tetragonal Er2Ni2Sn(110) slab (space group No. 127), nonmagnetic calculation / DFT-r2SCAN / E_surf 1.42 J m-2
tetragonal Sc4TiNi5(105) slab (space group No. 123), nonmagnetic calculation / DFT-r2SCAN / E_surf 1.51 J m-2
chalcopyrite copper indium ditelluride(111) slab / r2SCAN+rVV10 (remark: may be polar) / E_surf 0.56 J m-2
Hf2GeC MAX phase(0001) slab / DFT-r2SCAN / E_surf 2.48 J m-2
orthorhombic Sr3Mg7Ga4(130) slab (space group No. 71) / DFT-r2SCAN / E_surf 0.76 J m-2
L12 Fe3Ga (space group Pm-3m), (110) surface / DFT-r2SCAN / E_surf 2.28 J m-2
tetragonal Ba2Ti3O8(100) slab (space group No. 100) / DFT-r2SCAN (remark: perhaps lowered by a distortion) / E_surf 0.76 J m-2
rhombohedral Sr8PtN4(01-12) slab (space group No. 166) / r2SCAN+rVV10 / E_surf 0.57 J m-2
monoclinic In3AsSe3(20-1) slab (space group No. 8) / r2SCAN+rVV10 (remark: may be polar) / E_surf 0.57 J m-2
fcc platinum(331) slab / DFT-r2SCAN / E_surf 1.90 J m-2 [expt.: Pt (Fm-3m): mean surface energy 2.28 J/m² (polycrystal)]
orthorhombic MnFe14Al(010) slab (space group No. 65) / DFT-r2SCAN / E_surf 2.35 J m-2
hafnium nickel stannide half-Heusler(210) slab, nonmagnetic calculation / DFT-r2SCAN (remark: may be polar) / E_surf 2.21 J m-2
orthorhombic ScRu4Ga3(101) slab (space group No. 47) / DFT-r2SCAN / E_surf 2.05 J m-2
cubic TiMoTc2(210) slab (space group No. 225) / DFT-r2SCAN / E_surf 3.34 J m-2
orthorhombic Ca3Au2Ge3(010) slab (space group No. 63) / DFT-r2SCAN / E_surf 0.77 J m-2
As2TeSe2 (space group C2/m), (401) surface / r2SCAN+rVV10 / E_surf 0.22 J m-2
triclinic Sr2La2MgTi3O12(010) slab (space group No. 1) / DFT-r2SCAN / E_surf 1.31 J m-2
tetragonal Sr2Zn3As2O2(105) slab (space group No. 139) / DFT-r2SCAN / E_surf 0.71 J m-2
orthorhombic LaI2Br(041) slab (space group No. 36) / r2SCAN+rVV10 / E_surf 0.17 J m-2
Cs2PbO3 (space group Cmcm), (111) surface / DFT-r2SCAN / E_surf 0.39 J m-2
monoclinic BeSiAsP(110) slab (space group No. 9) / DFT-r2SCAN / E_surf 1.16 J m-2
rhombohedral Ag6Cd(41-50) slab (space group No. 148) / DFT-r2SCAN / E_surf 0.92 J m-2
hexagonal Ti4AlC3(10-12) slab (space group No. 194) / DFT-r2SCAN / E_surf 2.35 J m-2
Ta2Be3Zn (space group R-3m), (01-12) surface / r2SCAN+rVV10 / E_surf 2.98 J m-2
orthorhombic Pd5In3(100) slab (space group No. 55) / DFT-r2SCAN / E_surf 1.21 J m-2
orthorhombic Cu2CdSiTe2Se2(111) slab (space group No. 42) / r2SCAN+rVV10 / E_surf 0.52 J m-2
monoclinic Fe8Ga2Si(31-1) slab (space group No. 12) / DFT-r2SCAN / E_surf 1.97 J m-2
double perovskite Cs2AgAsCl6(210) slab (space group No. 225) / r2SCAN+rVV10 / E_surf 0.35 J m-2
orthorhombic ScTi2N2(011) slab (space group No. 71) / DFT-r2SCAN / E_surf 2.31 J m-2
YAlGeO5 (space group Pbam), (021) surface / DFT-r2SCAN / E_surf 1.56 J m-2
orthorhombic Cu2Al(010) slab (space group No. 63) / DFT-r2SCAN / E_surf 1.25 J m-2
hexagonal Al5C3N(21-30) slab (space group No. 194) / DFT-r2SCAN / E_surf 1.94 J m-2